{"compound": "Al2FeMn", "space_group": "No. 123", "system": "(110) surface plane, film thickness 6.1 Å", "method": "GGA-PBEsol", "mean nearest-neighbour (NN) spacing [Å]": 2.472, "film thickness measured between the outermost atomic centers [Å]": 4.344, "minimum atomic pair distance r_min [Å]": 2.431}
{"compound": "O5TaV", "space_group": "No. 11", "system": "(010) surface plane, film thickness 9.3 Å", "method": "GGA-PBEsol", "CBM depth below vacuum [eV]": 5.22}
{"compound": "LaNb2O8Y", "space_group": "No. 5", "system": "point defect Mo_{Nb} (site 2 of 2), substitution level 1/4", "method": "GGA-PBE", "total spin moment per cell [μB]": 1, "largest single-site spin moment (m_max) [μB]": 0.880}
{"compound": "beta-tungsten disilicide", "system": "(0001) surface plane, film thickness 6.6 Å", "method": "r²SCAN", "calculated energy gap [eV]": 0.00, "measured": "WSi2 (hexagonal, P6222): band gap = 0.4 eV (film, thermal gap from intrinsic region above 800 K, metastable phase, sheet resistivity vs temperature)"}
{"compound": "sodium lanthanum titanate (NaLaTi2O6)", "space_group": "No. 121", "system": "point defect Nb_{Ti}, Nb doping level: 12.5%", "method": "r²SCAN+rVV10", "remark": "doubtful: the moment doesn't fit the electron count, so bands are partly filled on this k-mesh", "calculated largest energy gap near the Fermi level [eV]": 2.558, "calculated electronic gap between occupied and empty levels [eV]": 0.000}
{"compound": "delta-WN", "space_group": "P-6m2", "system": "(11-20) surface, 8.5 Å film", "method": "MACE-MPA-0 (machine-learned potential)", "E_surf [J/m2]": 2.22}
{"compound": "AlGa2In2P5", "space_group": "No. 8", "system": "point defect Pb_{In} (site 1 of 2), substitution level 1/6", "method": "GGA-PBEsol", "remark": "doubtful", "total spin moment per cell [μB]": 0.257, "largest single-site spin moment (m_max) [μB]": 0.035}
{"compound": "O3ScY", "space_group": "No. 12", "method": "DFT-LDA", "calculated energy gap [eV]": 3.75, "measured": "O3ScY (amorphous): band gap = 6.0 eV (film)"}
{"compound": "FeB-type titanium monosilicide", "system": "(001) surface plane, film thickness 9.9 Å", "method": "GGA-PBEsol", "vacuum work function [eV]": 4.13}
{"compound": "Mo3S6Se2Ta", "space_group": "No. 6", "system": "point defect N_{S} (site 2 of 6), substitution level 1/12", "method": "PBE+D3(BJ)", "remark": "doubtful", "DOS within ~0.4 eV of EF [states/eV per atom]": 0.253}
{"compound": "AsBrGa2", "space_group": "No. 31", "method": "GGA-PBEsol", "remark": "doubtful", "static dielectric constant ε0": 17.3}
{"compound": "C40 tantalum disilicide", "method": "GGA-PBEsol", "formation energy [eV per atom]": -0.58, "measured": "formation enthalpy = -28.5 kcal/mol (hexagonal, 298 K)"}